| Crystal | System | Theory | Result |
|---|---|---|---|
| entrance-channel complex of the gas-phase InH<sub>2</sub>Cl + BH<sub>3</sub> → InH<sub>3</sub> + BH<sub>2</sub>Cl exchange reaction | singlet | ωB97X-D3(BJ) | B-Cl internuclear distance for the bond formed in going from reactants to products 3.88 Å; bond order (Mayer) of the B–Cl bond formed on going from reactants to products 0.00 |
| the product complex of the gas-phase ligand exchange RuHCl3 + BH3 → RuH2Cl2 + BH2Cl | singlet | ωB97X-D3(BJ) | B-Cl internuclear distance for the bond formed in going from reactants to products 1.81 Å; bond order (Mayer) of the B–Cl bond formed on going from reactants to products 1.05 |
| CrO<sub>2</sub>Cl<sub>2</sub> + BCl<sub>3</sub> → CrO(BCl<sub>2</sub>O)Cl<sub>3</sub> addition transition state in the gas phase | singlet path, step 2 of 2 | ωB97X-D3(BJ) | interatomic distance R(B-Cl) for the bond cleaved during the reaction 2.26 Å; Mayer bond order (MBO) of the B–Cl bond cleaved during the reaction 0.42; Cr-Cl internuclear distance for the bond formed in going from reactants to products 2.32 Å; bond order (Mayer) of the Cr–Cl bond formed on going from reactants to products 0.90; B-O internuclear distance for the bond formed in going from reactants to products 1.43 Å; bond order (Mayer) of the B–O bond formed on going from reactants to products 0.96 |
| the reactant complex of the gas-phase ligand exchange MoH2Cl2 + BH3 → MoH3Cl + BH2Cl | triplet | ωB97X-D3(BJ) | B-Cl internuclear distance for the bond formed in going from reactants to products 3.76 Å; bond order (Mayer) of the B–Cl bond formed on going from reactants to products 0.00 |